First-principles data

## NbPd5Zn [P4/mmm], Al substituting for Zn, 1 in 4
DFT (PBEsol) results
substitution energy: -1.31 eV

## AgNiRu2 [Cmmm, orthorhombic], In at the Ag position (In_Ag), sublattice concentration 1/9
DFT (PBEsol) results
substitution energy: -0.62 eV

## GaCuBr4 [I-4, tetragonal], Te at the Br position (Te_Br), sublattice concentration 1/20
r2SCAN+rVV10 results
remark: doubtful: it includes the strain energy of another functional's geometry
substitution energy: 1.82 eV

## dimanganese boride (Mn2B) [I4/mcm, tetragonal], Co at the Mn position (Co_Mn), sublattice concentration 1/16
DFT (PBEsol) results
substitution energy: 0.56 eV

## zirconium molybdate (ZrMo2O8) [C2/m, monoclinic], Ta at the Mo position (Ta_Mo), sublattice concentration 1/8
optB86b-vdW results
remark: doubtful: it includes the strain energy of another functional's geometry
substitution energy: 0.01 eV

## L12 Co3V, As at the Co position (As_Co), sublattice concentration 1/24
r2SCAN meta-GGA results
substitution energy: -0.41 eV

## Ti2WC2 [R3m], Hf substituting for Ti (3-fold site), 1 in 14
HSE06 hybrid DFT results
substitution energy: 0.42 eV

## tetragonal lanthanum vanadate [I4_1/amd, tetragonal], Sb at the vanadium position (Sb_V), sublattice concentration 1/6
vdW-DF3-opt1 results
substitution energy: 5.33 eV

## IrGe4 [P3_121, trigonal], Bi at the Ge position (Bi_Ge) (site 2 of 3), sublattice concentration 1/24
optB88-vdW results
remark: doubtful: it includes the strain energy of another functional's geometry
substitution energy: 0.67 eV

## wurtzite indium(III) phosphide [P6_3mc, hexagonal], Ni at the In position (Ni_In), sublattice concentration 1/18
vdW-DF2 results
remark: doubtful: it includes the strain energy of another functional's geometry
substitution energy: 1.15 eV

## Zn2Cd3MgO6 [R3, rhombohedral], Ca at the Mg position (Ca_Mg), sublattice concentration 1/4
DFT (PBEsol) results
substitution energy: -0.75 eV

## Cu2C3S3 [P-1, triclinic], Mg at the S position (Mg_S) (site 1 of 3), sublattice concentration 1/12
HSE06 hybrid DFT results
remark: doubtful: it includes the strain energy of another functional's geometry
substitution energy: 0.38 eV

## MoAl5 [R-3c], Ga substituting for Al (next to 9 Al and 3 Mo), 1 in 40
r2SCAN+rVV10 results
substitution energy: 0.33 eV

## InMn4Hf [F-43m, cubic], Ta at the Hf position (Ta_Hf), sublattice concentration 1/4
optPBE-vdW results
remark: doubtful: it includes the strain energy of another functional's geometry
substitution energy: 0.65 eV

## moissanite-6H (silicon carbide), Sn at the C position (Sn_C) (site 3 of 3), sublattice concentration 1/24
r2SCAN meta-GGA results
remark: doubtful: the cell, or its vacuum, may be too small for this result
substitution energy: 9.00 eV

## cubic cerium dioxide, Hf at the Ce position (Hf_Ce), sublattice concentration 1/8
DFT (PBEsol) results
remark: doubtful
substitution energy: 0.51 eV

## PtY6Te3S2 [C2/m, monoclinic], Cl at the S position (Cl_S), sublattice concentration 1/8
BEEF-vdW results
remark: doubtful: it includes the strain energy of another functional's geometry
substitution energy: 1.37 eV

## Al4NiPt3Sr2 [C222, orthorhombic], K at the Sr position (K_Sr), sublattice concentration 1/6
BEEF-vdW results
remark: doubtful: it includes the strain energy of another functional's geometry
substitution energy: 1.84 eV

## Rb2Ag4S3 [C2/m], Br substituting for S (site 3 of 3), 1 in 12
AM05 results
remark: doubtful: it includes the strain energy of another functional's geometry
substitution energy: -0.10 eV

## cubic perovskite thallium manganese chloride [Pm-3m, cubic], I at the Cl position (I_Cl), sublattice concentration 1/18
SevenNet-0 (machine-learned potential) results
substitution energy: 1.09 eV

## InGa2N2As [P3m1], Pb substituting for In (site 2 of 2), 1 in 8
r2SCAN meta-GGA results
remark: doubtful
substitution energy: 2.10 eV

## HfY2P3 [P-3m1, trigonal], Sr at the Y position (Sr_Y), sublattice concentration 1/8
rev-vdW-DF2 results
remark: doubtful: it includes the strain energy of another functional's geometry
substitution energy: 1.47 eV

## Al4Ru5Ta [P4/mmm, tetragonal], Cu at the Ru position (Cu_Ru) (next to 4 Al, 6 Ru and 4 Ta), sublattice concentration 1/20
r2SCAN meta-GGA results
substitution energy: 1.24 eV

## Cd3S2Te [Fdd2], I substituting for S (site 3 of 3), 1 in 8
DFT (PBEsol) results
substitution energy: 1.03 eV